Computed values

## the gas-phase protolysis PtCl2(CO)2 + H2O2 → Pt(OOH)Cl(CO)2 + HCl
transition-state theory with Eckart tunneling on PW6B95-D3(BJ)//ωB97X-D3(BJ) results
remark: the same calculation in ωB97M-V missed its lab check on rates
log10 k_HPL at 100 °C (k in cm³/molecule/s): -24.9
log10 k_HPL at 200 °C (k in cm³/molecule/s): -22.8
log10 k_HPL at 300 °C (k in cm³/molecule/s): -21.3
log10 k_HPL at 400 °C (k in cm³/molecule/s): -20.3

## a-Al2O3 with OH coverage of 7.2 nm⁻², Ru atom (in a molecule with no bond to the surface; bonded to 7 C) of intact adsorbed tricarbonyl(2,3-dimethylbutadiene)ruthenium, surface concentration Γ = 0.90 nm⁻²
r²SCAN ΔSCF on r²SCAN+rVV10 geometries results
remark: its lab check passed, but had no case like this; one small patch, and a learned potential made the glass; the surface is metastable, as it has a lower form; its calibration, in a metal, may not carry over; less sure for a transition metal in a compound
BE(Ru 3d5/2) relative to E_vac of the surface prior to adsorption (single-line experimental calibration): 287.18 eV